Cd2Zn2Se2TeS in P3m1 was studied in DFT (PBEsol), where its volume equals 25.6 Å³/atom. Within DFT (r2SCAN), PtNiSi2 in Pmc2_1 (15 GPa) is found to have a volume of 12.6 Å³/atom. Cs2Ru2Fe2O7 in P-1 was studied in PBE+U, where its volume equals 24.2 Å³/atom. Within PET-MAD-S 1.6 (machine-learned potential), MoWN2 in P-6m2 (+0.8% (10-10) biaxial strain) is found to have a volume of 10.2 Å³/atom. PbCaHf2O6 in P4/mmm was studied in r²SCAN+rVV10, where its volume equals 13.7 Å³/atom. Within MACE-MPA-0 (machine-learned potential), stannite-type copper manganese tin selenide is found to have a volume of 24.3 Å³/atom. Fe2Co3Pt in Cmmm (-2% uniaxial strain along [001]) was studied in EAM (force field), where its volume equals 11.4 Å³/atom. Within rev-vdW-DF2, TiMo2WTe8 in Pmm2 (-1.5% biaxial strain in the (010) plane) is found to have a volume of 25.1 Å³/atom.